First-principles data

amorphous In49Ga19Sn18Zn14 oxide; r2SCAN with HSE06's shift (remark: a learned potential made the glass); refractive index at 633 nm 2.084
amorphous indium zinc oxide (Zn/(In+Zn) = 0.25); r2SCAN with HSE06's shift (remark: a learned potential made the glass); refractive index at 633 nm 2.168
a-B0.51N0.35C0.14 (2.341 g/cc); r2SCAN with HSE06's shift (remark: a learned potential made the glass; this method failed a lab check: refractive index); refractive index at 633 nm 2.378
amorphous Si50La21B19P10 oxide; r2SCAN with HSE06's shift (remark: a learned potential made the glass); refractive index at 633 nm 1.591
a-SiNH (atomic ratio Si:N:H = 37:34:29, 2.327 g/cc); r2SCAN with HSE06's shift (remark: a learned potential made the glass; this method failed a lab check: refractive index); refractive index at 633 nm 2.069
a-In0.94Si0.06Ox; r2SCAN with HSE06's shift (remark: a learned potential made the glass); refractive index at 633 nm 2.112
amorphous zinc indium tin oxide (In/(Zn+In+Sn) = 0.21, Sn/(Zn+In+Sn) = 0.17); r2SCAN with HSE06's shift (remark: a learned potential made the glass); refractive index at 633 nm 2.098
amorphous In53Ga36Zn11 oxide; r2SCAN with HSE06's shift (remark: a learned potential made the glass); refractive index at 633 nm 2.038
amorphous Zn50In27Sn23 oxide; r2SCAN with HSE06's shift (remark: a learned potential made the glass); refractive index at 633 nm 2.131
a-In0.54Sn0.24Hf0.17Al0.05O1.7; r2SCAN with HSE06's shift (remark: a learned potential made the glass); refractive index at 633 nm 2.063
a-In0.46Sn0.24Zn0.2Ga0.1O1.52; r2SCAN with HSE06's shift (remark: a learned potential made the glass); refractive index at 633 nm 2.080
amorphous indium zinc tin oxide (Zn/(In+Zn+Sn) = 0.22, Sn/(In+Zn+Sn) = 0.16); r2SCAN with HSE06's shift (remark: a learned potential made the glass); refractive index at 633 nm 2.131
amorphous silicon-nitrogen (45 at.% Si and 55 at.% N, 2.775 g/cc); r2SCAN with HSE06's shift (remark: a learned potential made the glass; this method failed a lab check: refractive index); refractive index at 633 nm 2.154
a-In0.65Si0.3Zn0.05O1.63; r2SCAN with HSE06's shift (remark: a learned potential made the glass); refractive index at 633 nm 1.922
amorphous Si43N27C21H9 at 2.811 g/cm³; r2SCAN with HSE06's shift (remark: a learned potential made the glass; this method failed a lab check: refractive index); refractive index at 633 nm 2.386
a-In0.86Zn0.09W0.05Ox; r2SCAN with HSE06's shift (remark: a learned potential made the glass); refractive index at 633 nm 2.153
a-Ga0.65Zn0.35O1.33; r2SCAN with HSE06's shift (remark: a learned potential made the glass); refractive index at 633 nm 1.928
a-Si0.58Al0.3La0.12O1.79; r2SCAN with HSE06's shift (remark: a learned potential made the glass); refractive index at 633 nm 1.589
amorphous C38H31Si31 at 2.325 g/cm³; r2SCAN with HSE06's shift (remark: a learned potential made the glass; this method failed a lab check: refractive index); refractive index at 633 nm 2.361
a-In0.8Zr0.12Hf0.08Ox; r2SCAN with HSE06's shift (remark: a learned potential made the glass); refractive index at 633 nm 2.107
amorphous In31Sn31Ge25Si13 oxide; r2SCAN with HSE06's shift (remark: a learned potential made the glass); refractive index at 633 nm 1.934
a-Sn0.52Ga0.23In0.19Zr0.06O1.79; r2SCAN with HSE06's shift (remark: a learned potential made the glass); refractive index at 633 nm 2.050
amorphous Al82La10Y8 oxynitride with 32% N; r2SCAN with HSE06's shift (remark: a learned potential made the glass); refractive index at 633 nm 1.896
amorphous Si60H40 at 2.001 g/cm³; r2SCAN with HSE06's shift (remark: a learned potential made the glass; this method failed a lab check: refractive index); refractive index at 633 nm 3.222
a-InGaAlOx (In:Ga:Al = 80:11:9); r2SCAN with HSE06's shift (remark: a learned potential made the glass); refractive index at 633 nm 2.074
a-SiH (atomic ratio Si:H = 78:22, 1.962 g/cc); r2SCAN with HSE06's shift (remark: a learned potential made the glass; this method failed a lab check: refractive index); refractive index at 633 nm 3.582
amorphous gallium indium zinc oxide (In/(Ga+In+Zn) = 0.45, Zn/(Ga+In+Zn) = 0.1); r2SCAN with HSE06's shift (remark: a learned potential made the glass); refractive index at 633 nm 2.033
a-Zn0.45Ge0.26In0.18Ga0.11O1.41; r2SCAN with HSE06's shift (remark: a learned potential made the glass); refractive index at 633 nm 1.951
amorphous tin zinc oxide (Zn/(Sn+Zn) = 0.3); r2SCAN with HSE06's shift (remark: a learned potential made the glass); refractive index at 633 nm 2.075
a-SiNH (atomic ratio Si:N:H = 68:12:20, 2.154 g/cc); r2SCAN with HSE06's shift (remark: a learned potential made the glass; this method failed a lab check: refractive index); refractive index at 633 nm 3.421
amorphous Zn67Sn33 oxide; r2SCAN with HSE06's shift (remark: a learned potential made the glass); refractive index at 633 nm 2.073
amorphous In63Ga37 oxide; r2SCAN with HSE06's shift (remark: a learned potential made the glass); refractive index at 633 nm 2.069